Simulation summary

Within LDA, fcc Ir in Fm-3m is found to have a density of states at the Fermi level of 0.882 states/eV per atom, a mean Fermi velocity of 8.311 10⁵ m/s, a shear modulus (Hill average) of 252.5 GPa, a Young's modulus (Hill average) of 627.5 GPa, an elastic constant C11 of 674.7 GPa and an elastic constant C12 of 271.9 GPa. Experimentally, it has a shear modulus of 217 GPa, a Young's modulus of 510 GPa (in tension), a C11 of 600 GPa (fcc, single crystal, 298 K) and a C12 of 242 GPa (single crystal, 300 K). Si$_{7}$C in P3m1, no. 156 (-0.8% uniaxial deformation along [11$\bar{2}$0]) was studied in PW91, where its density of states at the Fermi level equals 0.087 states/eV per atom. Within r²SCAN, Ti2S3O in Amm2 (+1.6% uniaxial strain along [010], other dimensions held) is found to have a density of states at the Fermi level of 0.064 states/eV per atom. WSeTe in P3m1, no. 156 (at p = 2 GPa) was studied in LDA, where its density of states at the Fermi level equals 0.313 states/eV per atom and its mean Fermi velocity equals 3.616 10⁵ m/s. Within PBEsol, WC-type MoN is found to have a density of states at the Fermi level of 0.522 states/eV per atom and a mean Fermi velocity of 6.562 10⁵ m/s. Within LDA, HfZr3N4 in P4/mmm (+2.4% biaxial strain in the (001) plane) is found to have a density of states at the Fermi level of 0.326 states/eV per atom. Within PBEsol, BePbAs$_{2}$ in R3m, no. 160 is found to have a density of states at the Fermi level of 0.120 states/eV per atom. Pd was studied in LDA, where its density of states at the Fermi level equals 2.303 states/eV per atom and its mean Fermi velocity equals 2.843 10⁵ m/s. Within rev-vdW-DF2, NbMoSe$_{3}$S in P3m1, no. 156 is found to have a density of states at the Fermi level of 0.511 states/eV per atom, a shear modulus (Hill average) of 27.47 GPa, a Young's modulus (Hill average) of 69.62 GPa, an elastic constant C11 of 165.5 GPa, an elastic constant C12 of 47.53 GPa and an elastic constant C13 of 12.25 GPa. Within LDA, Hf3NbC4 in Pm-3m (at 4 GPa) (remark: doubtful) is found to have a density of states at the Fermi level of 0.198 states/eV per atom. Mn4Bi3As in P-6m2 was studied in LDA, where its density of states at the Fermi level equals 0.523 states/eV per atom, its spin polarisation near the Fermi level equals 4.10 % and its largest spin moment on one atom equals 3.893 μB. La$_{2}$FeAlO$_{6}$ in P4/mmm, no. 123 was studied in PBE, where its density of states at the Fermi level equals 0.263 states/eV per atom and its spin polarisation near the Fermi level equals -55.66 %. Within PBE, Ir$_{4}$C in Pm$\bar{3}$m, no. 221 is found to have a density of states at the Fermi level of 1.244 states/eV per atom. Within PBEsol, Ga$_{2}$PSb in R3m, no. 160 is found to have a density of states at the Fermi level of 0.029 states/eV per atom. Within PBEsol, MnWSb$_{2}$ in P$\bar{3}$m1, no. 164 (at p = 1.5 GPa) (remark: doubtful: it relaxed to a cell whose proportions differ from the given one's by over 8%) is found to have a density of states at the Fermi level of 0.821 states/eV per atom, a mean Fermi velocity of 2.928 10⁵ m/s and a largest spin moment on one atom of 0.000 μB. B1 ZrN was studied in PBE, where its density of states at the Fermi level equals 0.340 states/eV per atom and its mean Fermi velocity equals 10.11 10⁵ m/s. Within PBE, HfNbN$_{2}$ in Pmmn, no. 59 is found to have a density of states at the Fermi level of 0.298 states/eV per atom. LiVSe2 in R-3m was studied in PBEsol, where its density of states at the Fermi level equals 1.482 states/eV per atom, its mean Fermi velocity equals 0.856 10⁵ m/s, its spin polarisation near the Fermi level equals 100 % and its largest spin moment on one atom equals 1.841 μB. TiMoS2Se2 in P3m1 (on the lattice of WMoS2Se2) was studied in LDA+SOC, where its density of states at the Fermi level equals 0.275 states/eV per atom. Within r²SCAN, MgCuSe2 in P3m1 (+4.5% shear strain between [11-20] and [0001]) is found to have a density of states at the Fermi level of 0.598 states/eV per atom and a mean Fermi velocity of 3.264 10⁵ m/s. Within PBEsol, FePdAgIn in F-43m (at 4 GPa) is found to have a density of states at the Fermi level of 0.698 states/eV per atom, a mean Fermi velocity of 3.928 10⁵ m/s, a spin polarisation near the Fermi level of -54.22 % and a largest spin moment on one atom of 2.982 μB. Within LDA, CdGeN$_{2}$ in P3m1, no. 156 (+1% biaxial strain parallel to (10$\bar{1}$0)) is found to have a density of states at the Fermi level of 0.121 states/eV per atom, an energy relative to the unstrained cell of 2.099 meV/atom and a mean in-plane stress, positive in tension of 2.516 GPa. TiC in Fm$\bar{3}$m, no. 225 (lattice parameters set to VC values) was studied in PW91, where its density of states at the Fermi level equals 0.131 states/eV per atom. GaAlNP in Pmm2, no. 25 (-1% uniaxial deformation along [100]) was studied in TPSS, where its density of states at the Fermi level equals 0.048 states/eV per atom.